Computed values

* Li3Co2AuO6 (C2/m): LDA+U (remark: doubtful) DOS within ~0.4 eV of E$_{F}$ 0.401 states/eV per atom